First-principles data

cubic AgGaMgPt(110) (#216), 4.5 Å thick film
functional: DFT (r2SCAN)
surface energy per unit area: 0.9 J/m2

InGaAl3Sb5 (R3m), (11-20) surface, 4.4 Å film
functional: DFT-LDA
remark: doubtful: it includes the strain energy of another functional's geometry
surface energy per unit area: 0.6 J/m2

rhombohedral BaLaTe2(11-20) (#166), 11.6 Å thick film
functional: DFT (r2SCAN)
surface energy per unit area: 0.6 J/m2

tetragonal Mg4Pt2Y(001) (#136), 6.7 Å thick film
functional: hybrid DFT (HSE06)
remark: doubtful: it includes the strain energy of another functional's geometry
surface energy per unit area: 1.1 J/m2

tetragonal NTiV(100) (#129), 4.5 Å thick film
functional: DFT (r2SCAN)
surface energy per unit area: 2.9 J/m2

tetragonal Ga2Ti5Zn(100) (#139), 9.9 Å thick film
functional: MACE-MPA-0 (machine-learned potential)
surface energy per unit area: 1.6 J/m2

B1 AsSc(001), 13.5 Å thick film
functional: SevenNet-l3i5 (machine-learned potential)
surface energy per unit area: 0.6 J/m2

tetragonal MoNi8(100) (#139), 7.4 Å thick film
functional: MACE-MPA-0 (machine-learned potential)
surface energy per unit area: 2.7 J/m2

Al4PAsSb2 (Cm), (010) surface, 10.4 Å film
functional: DFT (PBEsol)
surface energy per unit area: 0.7 J/m2

rhombohedral AuCuPt2(10-10) (#166), 8.0 Å thick film
functional: hybrid DFT (HSE06)
remark: doubtful: it includes the strain energy of another functional's geometry
surface energy per unit area: 1.6 J/m2

trigonal Mo5Ta(11-20) (#164), 8.9 Å thick film
functional: hybrid DFT (HSE06)
remark: doubtful: it includes the strain energy of another functional's geometry
surface energy per unit area: 3.2 J/m2

MgHfAs2 (R-3m), (10-10) surface, 6.6 Å film
functional: PET-OMat-S (machine-learned potential)
surface energy per unit area: 1.0 J/m2